First-principles data

We ran HSE06 on the La2Ir2Pt2P3 (100) surface in I-4m2, no. 119 (4.1 Å thick layer) and found that its mean density of states in a window of roughly ±0.2 eV centred on E_F is 0.444 states/eV per atom.
When the ordered Hf0.5Zr0.5As0.5P0.5 (11-20) surface in P-6m2, no. 187 (3.7 Å thick layer) is calculated with HSE06 (remark: doubtful: it includes the strain energy of another functional's geometry), the surface energy σ is 1.33 J/m^2.